DFT results

Q: What does TPSS give for orthorhombic SrSnS3 [Amm2, orthorhombic]?
A: The density of states N(E) averaged over approximately E_F ± 0.2 eV is 0.232 states/eV per atom.

Task: estimate the LDA result for monoclinic PtSSe [C2/m, monoclinic] (remark: doubtful: the result may owe much to the strain of another method's geometry).
Answer: density of states N(E) averaged over approximately E_F ± 0.2 eV 0.163 states/eV per atom

Q: What does GGA-PBE give for bcc iron?
A: The density of states N(E) averaged over approximately E_F ± 0.2 eV is 0.961 states/eV per atom, the average band velocity magnitude at E_F is 3.966 10⁵ m/s, the spin polarization around the Fermi energy is 47.90 % and the maximum local spin moment is 2.205 μB.
Measurements on it find an ordered moment of 2.18 μB (for Fe, spin moment, 3d plus 4s, neutron diffraction).

Task: estimate the TPSS result for CuSe [Fm-3m].
Answer: density of states N(E) averaged over approximately E_F ± 0.2 eV 0.508 states/eV per atom and average band velocity magnitude at E_F 8.366 10⁵ m/s